{"formula": "SrLaCuTe3", "sg": "Cmcm", "case": "Mg substituting for Cu, 1 in 6", "xc": "MS-B86bl", "remark": "doubtful: it includes the strain energy of another functional's geometry", "substitution energy E_sub [eV]": -0.35}